DFT results

H occupying an interstitial site under the Al-terminated (110) surface of gamma-TiAl, indices of the four-atom cell, the most weakly bound atom of an adsorbed layer of 10.2 H atoms/nm² (7 per cell), with the others left on the surface, most stable site up to 2.15 Å deep by RPBE on rescaled rev-vdW-DF2 geometries (remark: the same calculation in rev-vdW-DF2 missed its lab check on pure metals) -> energy with respect to surface-adsorbed H 0.38 eV
subsurface interstitial H under the Al-terminated NiAl(100) surface, 1.5 H atoms/nm², most stable site up to 2.15 Å deep by RPBE on rescaled rev-vdW-DF2 geometries (remark: the same calculation in rev-vdW-DF2 missed its lab check on pure metals) -> energy with respect to surface-adsorbed H 1.33 eV